Calculations on V_Mg^{0} in rhombohedral BaMgAuAg (#160) (32-atom cell) with r2SCAN yield a density of states N(E) averaged over approximately EF ± 0.4 eV of 0.465 states/eV per atom.
Calculations on cubic Ti3Te (#223) with HSE06 yield a calculated VBM–CBM gap of 0.00 eV.